First-principles data

H-covered Si(001)-2×1, strained by +3.0% in its plane, neutral N atom on Si's site, in-plane supercell area 2.51 nm² | RPBE//r2SCAN+rVV10 (remark: r2SCAN+rVV10 missed its lab check) | segregation energy from the ninth atomic layer to the top atomic layer, with that site's H gone to the gas as ½ H2 (negative if favourable): -1.39 eV